crystal & system & method & electron affinity [eV] \\
\hline
SnPtSe4 & two-dimensional crystal & rVV10 & 4.72 \\